Task: estimate the r²SCAN result for Ti3MnB8 (P6/mmm).
Answer: bulk modulus 248 GPa

Task: estimate the r²SCAN result for LiCa2NiN2 (lithium calcium nickel nitride) (Pmmm, orthorhombic).
Answer: volume 14.8 Å³ per atom

Q: What does r²SCAN give for the (30-31) surface of Zr4BeB7 (P-6m2)?
A: The surface energy is 3.19 J/m².

Task: estimate the r²SCAN result for Al7BN8 (P3m1, trigonal).
Answer: electronic permittivity by r2SCAN 4.33

Task: estimate the r²SCAN result for Ba2NiO4 (I4/mmm).
Answer: contrast of the reflectance between polarisations at 633 nm 21 points, mean ε2 of the transitions between bands from 800 to 2500 nm 7.6, mean absorption of a small sphere in water from 700 to 1350 nm 15.1 μm² per μm³ and mean absorption of a small sphere in water from 400 to 700 nm 23.1 μm² per μm³

Q: What does r2SCAN+U give for Ag2CuO4 (silver copper oxide) (P2_1/c, monoclinic)?
A: The density is 6.85 g/cm³.

Q: What does HSE06 give for NiPd3O8 (P-3m1)?
A: The calculated least direct gap is 2.67 eV.

Task: estimate the r²SCAN result for the tetragonal LiBO2(1 1 0) surface.
Answer: ionization energy 6.80 eV

Q: What does r²SCAN give for ZnGa3Al2As6 (zinc gallium aluminum arsenide) (P-4m2, tetragonal)?
A: The shear modulus is 36 GPa and the Young's modulus is 92 GPa.

Q: What does TASK give for AgGa2AsS2 (Cmc21)?
A: The calculated excess of the least direct gap over the band gap in TASK is 0.00 eV.

Task: estimate the rev-vdW-DF2 result for Y2Te3 (yttrium telluride) (C2/m, monoclinic).
Answer: density 5.41 g/cm³, energy above competing phases 58 meV/atom and states at Fermi level 0.14 per eV per atom

Task: estimate the PBEsol result for the (10-14) surface of YGaAl (P63/mmc).
Answer: work function 3.58 eV

Q: What does PBEsol give for PdHgAs (palladium mercury arsenide) (I4/mmm, tetragonal)?
A: The density is 11.14 g/cm³, the energy above competing phases is 102 meV/atom and the states at Fermi level is 0.32 per eV per atom.

Q: What does HSE06 give for Nb2Se9 (niobium selenide) (P-1, triclinic)?
A: The least vertical distance from the electrons' band to the next, near its edge, in HSE06, up to 5 eV is 0.01 eV and the limited density-of-states mass of the electrons in HSE06 is 2.06 mₑ.

Q: What does r²SCAN give for CuBS2 (Pca21)?
A: The shear modulus is 70 GPa and the Young's modulus is 176 GPa.

Task: estimate the r²SCAN result for Zr6CN5 (P-31m, trigonal).
Answer: magnetic moment 0.00 μB per atom

Task: estimate the r²SCAN result for SrV2O4 (strontium vanadium oxide) (P2_1/c, monoclinic).
Answer: largest atomic moment 1.48 μB, magnetisation 0.00 T and lead of parallel spins over the best other order -3.3 meV per magnetic atom

Task: estimate the HSE06+D3 result for S10As8O12 (Cm, monoclinic).
Answer: magnetic moment 0.00 μB per atom

Q: What does r2SCAN+rVV10 give for RbKSi6As6 (Pm)?
A: The calculated band gap is 1.06 eV.

Q: What does AMSET (r2SCAN's bands fitted to HSE06's, with spin-orbit coupling) give for Zn2Ga3RhO8 (zinc gallium rhodium oxide) (R-3m, rhombohedral) (temperature: 300, bands: hse06, carriers: electrons, doping: 19)?
A: The mobility of electrons at 300 K by AMSET is 190 cm²/(V s), the mobility of electrons at 300 K by AMSET along the second-best axis is 189 cm²/(V s), the share of polar phonons in the pure crystal's scattering of electrons at 300 K is 96 %, the rate at which polar phonons scatter electrons in the pure crystal at 300 K is 28.8 per ps, the mobility with 10¹⁹ electrons per cm³ at 300 K by AMSET is 129 cm²/(V s) and the conductivity with 10¹⁹ electrons per cm³ at 300 K by AMSET is 206 S/cm.

Task: estimate the r2SCAN+U result for Sr6YFeB6O18 (R-3, rhombohedral) (remark: the magnetic order is undecided).
Answer: largest atomic moment 4.05 μB, magnetisation 0.15 T and lead of parallel spins over the best other order 0.0 meV per magnetic atom

Task: estimate the r²SCAN result for TiO2 (Pbcn).
Answer: density 4.28 g/cm³, energy above competing phases 16 meV/atom and cohesive energy 6.77 eV/atom
Experiment gives TiO2 (phase not stated) a cohesive energy of 1913 kJ/mol, or 6.609 eV per atom (enthalpy of atomisation at 298.15 K). Experiment gives TiO2 (rutile, P42/mnm) a density of 4.3 g/cm³.

Q: What does a photodiode's simulation (drift-diffusion, with HSE06's gap and AMSET on r2SCAN's bands) give for CaAs2O6 (Pnma) (wavelength: 193, thickness: 2000, diameter: 80, bias: 5, gap: HSE06, bands: semilocal)?
A: The photodiode bandwidth is 5.89 GHz, the quantum efficiency at 193 nm is 100 %, the bandwidth-efficiency product is 5.89 GHz and the saturation current density is 551.1 A/cm².

Task: estimate the r²SCAN result for CaO2 (calcium oxide) (Cmce, orthorhombic).
Answer: magnetic moment 0.00 μB per atom

Q: What does r2SCAN+rVV10 give for rocksalt CaSe (Fm-3m, cubic)?
A: The formation energy is -2.34 eV per atom.
Experiment gives it a formation enthalpy of -368.4 kJ/mol.

Q: What does r²SCAN give for YCa3B8O15N (P6_3, hexagonal)?
A: The bulk modulus is 170 GPa.

Q: What does HSE06 give for In4Na16GeTe12 (I23, cubic)?
A: The electronic permittivity is 5.83, the lowest optical vibration at Γ is 30 cm⁻¹ and the highest vibration at Γ, with the longitudinal shift is 233 cm⁻¹.

Task: estimate the the bands' velocities (r2SCAN, with PBEsol's spin-orbit correction) result for Hf2AsSe2 (R-3m, rhombohedral) (spin-orbit: if heavy).
Answer: plasma energy in r2SCAN, with any correction for spin-orbit coupling 3.60 eV

Q: What does r²SCAN give for Be5O4F2 (Amm2)?
A: The bulk modulus is 164 GPa.

Task: estimate the r2SCAN+rVV10 result for NbNiTe2 (Pmna).
Answer: density 7.42 g/cm³, energy above competing phases -35 meV/atom, cohesive energy 4.67 eV/atom and states at Fermi level 0.49 per eV per atom

Q: What does QSGW with the vertex give for BeGaHfN3 (beryllium gallium hafnium nitride) (Cc, monoclinic)?
A: The band gap by QSGW with the vertex is 4.60 eV and the least direct gap by QSGW with the vertex is 4.93 eV.

Q: What does r²SCAN give for MgZr2N3 (magnesium zirconium nitride) (C2/m, monoclinic)?
A: The shear modulus is 154 GPa and the Young's modulus is 375 GPa.